First-principles data

Calculations on Al3TaO7 (C2221) with r²SCAN+rVV10 (remark: doubtful) yield a hole mass (harmonic mean over directions) of 1.922 m_e. With PBEsol, we obtain for Al4HfTiO10 (#38) a hole mass (harmonic mean over directions) of 1.036 m_e. With PBE, we obtain for MgZnO2 (#156) (+1% biaxial strain in the (0001) plane) a hole mass (harmonic mean over directions) of 0.852 m_e, an energy relative to the unstrained cell of 1.540 meV/atom and a mean in-plane stress, positive in tension of 1.929 GPa. Calculations on CdZnTe2 (#156) (at 1.5 GPa) with PBEsol yield a hole mass (harmonic mean over directions) of 0.201 m_e. Calculations on CsNa2CuTe2 (P4mm) with LDA yield a hole mass (harmonic mean over directions) of 0.341 m_e. With LDA, we obtain for AlIn2N3 (#164) (remark: doubtful) a hole mass (harmonic mean over directions) of 0.690 m_e. With PBEsol, we obtain for Sr2TiSnO6 (#225) (-1% biaxial strain in the (001) plane) (remark: doubtful) a hole mass (harmonic mean over directions) of 1.064 m_e. Calculations on BaSrMg4P4 (#164) with PBE yield a hole mass (harmonic mean over directions) of 0.338 m_e. Calculations on WMoO6 (#51) with rSCAN (remark: doubtful) yield a hole mass (harmonic mean over directions) of 1.627 m_e. With PBEsol+U, we obtain for titanium orthosilicate (#3) (-2.4% uniaxial strain along [010]) (remark: doubtful) a hole mass (harmonic mean over directions) of 2.148 m_e. Calculations on SnZnO2 (#99) with PBEsol+D3 (remark: doubtful) yield a hole mass (harmonic mean over directions) of 1.069 m_e. Calculations on SrSi6N8 (#44) (+1.5% shear strain between [001] and [100]) with PBEsol yield a hole mass (harmonic mean over directions) of 1.485 m_e, an energy relative to the unstrained cell of 0.969 meV/atom and a shear stress of 1.760 GPa. With GLLB-SC, we obtain for Mg2CdHgTe4 (#8) (+1% biaxial strain in the (010) plane) a hole mass (harmonic mean over directions) of 0.303 m_e. Calculations on alpha-Si3N4 (P31c) with GFN1-xTB (tight binding) yield a hole mass (harmonic mean over directions) of 2.397 m_e. With GLLB-SC, we obtain for InGaAl4P6 (#21) (-1.5% uniaxial strain along [010]) a hole mass (harmonic mean over directions) of 0.348 m_e. Calculations on MgO (R-3m) (+0.5% biaxial strain in the (0001) plane) with PBEsol (remark: doubtful) yield a hole mass (harmonic mean over directions) of 1.341 m_e. Calculations on SnSi5Ge6 (C2) (+1% biaxial strain in the (010) plane) with PBE yield a hole mass (harmonic mean over directions) of 0.081 m_e, an energy relative to the unstrained cell of 1.831 meV/atom and a mean in-plane stress, positive in tension of 1.246 GPa. Calculations on Sn3S5Se (#156) with LDA yield a hole mass (harmonic mean over directions) of 0.540 m_e. With LDA, we obtain for YGaAl2N4 (C2/m) (+1% uniaxial strain along [100]) a hole mass (harmonic mean over directions) of 0.477 m_e, an energy relative to the unstrained cell of 1.315 meV/atom and a uniaxial stress, positive in tension of 4.252 GPa. With PBEsol, we obtain for scandium orthoaluminate (#140) (remark: doubtful) a hole mass (harmonic mean over directions) of 1.105 m_e. With PBEsol, we obtain for InAlPAs (Pmm2) (+3.6% shear strain between [100] and [010]) a hole mass (harmonic mean over directions) of 0.178 m_e, an energy relative to the unstrained cell of 2.420 meV/atom and a shear stress of 0.895 GPa. Calculations on α-LiH2N (I-4) with r²SCAN+D4 yield a hole mass (harmonic mean over directions) of 4.074 m_e. With PBEsol, we obtain for GeSi3O8 (#47) a hole mass (harmonic mean over directions) of 1.253 m_e. Calculations on Sc6InAlN8 (#111) with LDA yield a hole mass (harmonic mean over directions) of 2.875 m_e. Calculations on Ge5Si7 (#8) (-1% biaxial strain in the (001) plane) with PBEsol yield a hole mass (harmonic mean over directions) of 0.165 m_e. Calculations on Cu3NbSe3S (R3m) (+2% biaxial strain in the (11-20) plane) with PBE+D3(BJ)-ATM yield a hole mass (harmonic mean over directions) of 0.601 m_e, an energy relative to the unstrained cell of 4.236 meV/atom and a mean in-plane stress, positive in tension of 1.550 GPa. Calculations on HfZr3O8 (Pmmm) (at 9 GPa) with optB88-vdW (remark: doubtful) yield a hole mass (harmonic mean over directions) of 0.710 m_e. With PBEsol, we obtain for MgZnSi2O6 (#146) (+0.5% biaxial strain in the (10-10) plane) (remark: doubtful) a hole mass (harmonic mean over directions) of 2.190 m_e. Calculations on La2Lu2N3F3 (#6) with PBEsol yield a hole mass (harmonic mean over directions) of 1.140 m_e. Calculations on NbAsO5 (P4/nmm) (on the lattice of NbPO5) with r2SCAN (remark: doubtful) yield a hole mass (harmonic mean over directions) of 1.840 m_e. Calculations on LiTlF4 (#166) with PBE yield a hole mass (harmonic mean over directions) of 4.481 m_e, a shear modulus (Hill average) of 15.90 GPa, a Young's modulus (Hill average) of 43.70 GPa, an elastic constant C11 of 93.93 GPa and an elastic constant C12 of 51.33 GPa. With GFN1-xTB (tight binding), we obtain for 27R-carborundum (+0.5% biaxial strain in the (0001) plane) a hole mass (harmonic mean over directions) of 0.926 m_e. In the lab, unstrained SiC (6H, P63mc) shows a hole mass of 1 m_e (single overall value).